Compound; System; Theory; Remark; Shortest bond from adsorbate Mo to surface Si [Å]; Shortest bond from adsorbate Mo to surface Mo [Å]; Shortest bond from adsorbate Cl to surface Si [Å]; Shortest bond from adsorbate O to surface Si [Å]; Shortest bond from adsorbate O to surface Mo [Å]; Longest Mo-Cl bond length within the adsorbate [Å]
MoO2Cl2_ad on the Si termination of tetragonal MoSi2(112) already bearing Cl adatoms at an areal density of 4.8 nm⁻²; 1.24 nm² cell; rev-vdW-DF2; "the surface itself rearranges; the layer rearranges into a higher form than its reference, and a lower one may exist"; 2.43; 2.62; 2.25; 1.66; 2.18; 2.50